formula  space group  system  functional  shortest Ca–Ge separation, defect charge +1 [angstrom]  Ca displacement from the ideal lattice site, charge state +1 [angstrom]  shortest Ca–Ge separation, defect charge 0 [angstrom]  Ca displacement from the ideal lattice site, charge state 0 [angstrom]  shortest Ca–Ge separation, defect charge -1 [angstrom]  Ca displacement from the ideal lattice site, charge state -1 [angstrom]
zinc-blende GeSi  F-43m  Ca on Si's site  DD-RSH-CAM  2.74  1.20  2.71  1.16  2.73  1.15